Computed values

DFT (r2SCAN) run on cubic YZrFe4 (space group F-43m) finished: states at the Fermi level = 0.31 per eV per atom
DFT (r2SCAN) run on Hf6MnIr5 (space group Immm) finished: states at the Fermi level = 0.68 per eV per atom
DFT (r2SCAN) run on Sc2Pd5Sn (space group Pbam) finished: states at the Fermi level = 0.60 per eV per atom
DFT (r2SCAN) run on hexagonal SrIr2 (space group P6_3/mmc) finished: states at the Fermi level = 0.74 per eV per atom